DFT results

SiF3/Rh(111)
functional: rev-vdW-DF2
minimum bond length from adsorbed-species silicon to surface rhodium: 2.29 Å
intramolecular F–Si bond length of the adsorbed species: 1.61 Å